Within r2SCAN+rVV10, a slab model of the tetragonal Hf₀.₅Zr₀.₅O₂ (100) surface (P42/nmc, free-standing, 8 cation layers) (indices based on a 3.6 × 3.6 × 5.2 Å unit cell, layered Hf/Zr ordering, 3 adsorbed HCl per face, 37 Å² surface cell) (remark: not checked against measurements) is found to have a mean q_Bader of OH₃ at the surface (cation coordination number 0) of 0.74 e.